{"compound": "a-GaZnO (Ga:Zn = 1:1)", "system": "O atom (bonded to 2 Ga and 2 Zn; 3.80 Å from the defect) at an O vacancy (charge +2; the missing O was bonded to 1 Ga and 2 Zn; nearest metals Zn at 1.9 Å, Ga at 2.4 Å, Zn at 2.4 Å, Ga at 2.7 Å and Zn at 2.8 Å)", "method": "HSE06 on r2SCAN geometries", "remark": "such values missed their lab check; a learned potential made the glass", "¹⁷O NMR quadrupolar coupling parameter C_Q [MHz]": -1.80}
{"compound": "amorphous In-Ga oxide (In:Ga = 1:2)", "system": "O atom (bonded to 1 In and 2 Ga; 2.87 Å from the defect) at interstitial H (charge -1; as H on metal; nearest metals Ga at 1.5 Å, In at 2.7 Å, Ga at 2.8 Å, Ga at 3.5 Å and Ga at 3.6 Å)", "method": "HSE06 on r2SCAN geometries", "remark": "such values missed their lab check; a learned potential made the glass; usually not the lowest form at this charge; includes a lasting rearrangement of the glass", "¹⁷O NMR quadrupolar coupling parameter C_Q [MHz]": 4.78}
{"compound": "a-InGaO (In:Ga = 1:5)", "system": "O atom (of a hydroxyl; neighbours Ga at 2.02 Å (which has 5 O), Ga at 2.03 Å (5 O); H at 0.973 Å; 0.97 Å from the defect) at interstitial H (charge -1; as a hydroxyl; nearest metals Ga at 2.3 Å, Ga at 2.5 Å, Ga at 2.6 Å, Ga at 2.7 Å and Ga at 2.9 Å)", "method": "DFT (r2SCAN)", "remark": "such values missed their lab check; a learned potential made the glass; metals trap two of the electrons, and in HSE06 such forms are almost never as stable as charge +1; includes a lasting rearrangement of the glass", "¹⁷O NMR quadrupolar coupling parameter C_Q [MHz]": -5.66, "EFG tensor asymmetry": 0.27}
{"compound": "a-InZnO (In:Zn = 5:1)", "system": "O atom (bonded to 3 In and 1 Zn at 1.99 to 2.29 Å), non-defective cell, melt-quench realization 4", "method": "LAK on r2SCAN geometries", "remark": "such values missed their lab check; a learned potential made the glass; the sign means little, as η is near 1", "¹⁷O NMR quadrupolar coupling parameter C_Q [MHz]": 2.32}
{"compound": "a-In–Ga–Zn–O with cation ratio In:Ga:Zn = 3:2:1", "system": "O atom (bonded to 3 In and 1 Zn at 2.02 to 2.21 Å), non-defective cell, melt-quench realization 4", "method": "LAK on r2SCAN geometries", "remark": "such values missed their lab check; a learned potential made the glass", "¹⁷O NMR quadrupolar coupling parameter C_Q [MHz]": 1.53}
{"compound": "amorphous In-Ga-Zn oxide (In:Ga:Zn = 3:1:1)", "system": "O atom (bonded to 1 In and 2 Ga; 2.94 Å from the defect) at an O vacancy holding one H (charge +1; as H on metal; the missing O was bonded to 2 In, 1 Ga and 1 Zn; nearest metals Ga at 1.8 Å, Zn at 2.3 Å, In at 2.6 Å, In at 2.9 Å and In at 3.1 Å)", "method": "DFT (r2SCAN)", "remark": "such values missed their lab check; a learned potential made the glass", "¹⁷O NMR quadrupolar coupling parameter C_Q [MHz]": 5.11, "EFG tensor asymmetry": 0.19}
{"compound": "amorphous In-Ga-Zn oxide (In:Ga:Zn = 2:3:1)", "system": "O atom (bonded to 2 Ga and 1 Zn at 1.83 to 1.93 Å), defect-free, quenched sample 7", "method": "r2SCAN with semicore states", "remark": "such values missed their lab check; a learned potential made the glass", "¹⁷O NMR quadrupolar coupling parameter C_Q [MHz]": 4.86}
{"compound": "amorphous In-Ga-Zn oxide (In:Ga:Zn = 5:1:6)", "system": "O atom (bonded to 1 In, 1 Ga and 2 Zn; 2.90 Å from the defect) at interstitial H (charge +1; as a hydroxyl; nearest metals Ga at 2.6 Å, In at 2.7 Å, In at 2.8 Å, In at 2.9 Å and Zn at 3.3 Å)", "method": "HSE06 on r2SCAN geometries", "remark": "such values missed their lab check; a learned potential made the glass", "¹⁷O NMR quadrupolar coupling parameter C_Q [MHz]": -2.84}
{"compound": "amorphous In-Ga oxide (In:Ga = 2:1)", "system": "O atom (bonded to 4 In at 2.17 to 2.24 Å), defect-free, quenched sample 3", "method": "r2SCAN with semicore states", "remark": "such values missed their lab check; a learned potential made the glass", "¹⁷O NMR quadrupolar coupling parameter C_Q [MHz]": -2.95}
{"compound": "amorphous In-Ga-Zn oxide (In:Ga:Zn = 1:4:1)", "system": "O atom (of a hydroxyl; neighbours Ga at 1.92 Å (which has 5 O), Ga at 1.92 Å (5 O); H at 0.973 Å; 0.97 Å from the defect) at an O vacancy holding two H (charge +2; as one H on metal and a hydroxyl; the missing O was bonded to 2 Ga and 1 Zn; nearest metals Ga at 1.8 Å, Ga at 1.9 Å, Zn at 2.6 Å, Ga at 2.9 Å and Ga at 3.7 Å)", "method": "DFT (r2SCAN)", "remark": "such values missed their lab check; a learned potential made the glass", "¹⁷O NMR quadrupolar coupling parameter C_Q [MHz]": 7.05, "EFG tensor asymmetry": 0.53}
{"compound": "a-In–Ga–Zn–O with cation ratio In:Ga:Zn = 4:1:1", "system": "O atom (bonded to 3 In at 2.05 to 2.14 Å), non-defective cell, melt-quench realization 5", "method": "r2SCAN with semicore states", "remark": "such values missed their lab check; a learned potential made the glass", "¹⁷O NMR quadrupolar coupling parameter C_Q [MHz]": 2.97}
{"compound": "a-InGaO (In:Ga = 1:1)", "system": "O atom (neighbours Ga at 1.86 Å (which has 4 O), In at 2.12 Å (5 O), In at 2.14 Å (5 O); 2.19 Å from the defect) at an O vacancy (charge +2; the missing O was bonded to 1 In and 2 Ga; nearest metals Ga at 1.8 Å, Ga at 2.3 Å, In at 2.5 Å, In at 3.1 Å and In at 3.4 Å)", "method": "HSE06 on r2SCAN geometries", "remark": "such values missed their lab check; a learned potential made the glass", "¹⁷O NMR quadrupolar coupling parameter C_Q [MHz]": 5.50, "EFG tensor asymmetry": 0.60}
{"compound": "a-GaZnO (Ga:Zn = 1:2)", "system": "O atom (of a hydroxyl; neighbours Ga at 1.92 Å (which has 4 O), Zn at 2.01 Å (4 O), Zn at 2.28 Å (5 O); H at 1.025 Å; 1.02 Å from the defect) at interstitial H (charge +1; as a hydroxyl; nearest metals Ga at 2.2 Å, Ga at 2.4 Å, Zn at 2.5 Å, Zn at 2.7 Å and Zn at 2.9 Å)", "method": "LAK on r2SCAN geometries", "remark": "such values missed their lab check; a learned potential made the glass", "¹⁷O NMR quadrupolar coupling parameter C_Q [MHz]": 4.44, "EFG tensor asymmetry": 0.75}
{"compound": "a-InZnO (In:Zn = 2:1)", "system": "O atom (bonded to 3 In and 2 Zn at 2.00 to 2.54 Å), non-defective cell, melt-quench realization 5", "method": "r2SCAN with semicore states", "remark": "such values missed their lab check; a learned potential made the glass", "¹⁷O NMR quadrupolar coupling parameter C_Q [MHz]": 2.68}
{"compound": "amorphous In-Ga oxide (In:Ga = 3:1)", "system": "O atom (bonded to 2 In and 1 Ga; 2.50 Å from the defect) at an O vacancy (charge +2; the missing O was bonded to 4 In; nearest metals In at 2.5 Å, In at 2.6 Å, In at 2.7 Å, In at 2.8 Å and Ga at 2.9 Å)", "method": "LAK on r2SCAN geometries", "remark": "such values missed their lab check; a learned potential made the glass", "¹⁷O NMR quadrupolar coupling parameter C_Q [MHz]": 3.32}
{"compound": "a-In–Ga–Zn–O with cation ratio In:Ga:Zn = 1:3:6", "system": "O atom (bonded to 1 Ga and 3 Zn; 3.42 Å from the defect) at interstitial H (charge +1; as a hydroxyl; nearest metals Zn at 2.4 Å, Zn at 2.4 Å, Zn at 2.5 Å, Ga at 2.6 Å and Zn at 2.6 Å)", "method": "LAK on r2SCAN geometries", "remark": "such values missed their lab check; a learned potential made the glass; the sign means little, as η is near 1", "¹⁷O NMR quadrupolar coupling parameter C_Q [MHz]": 2.42}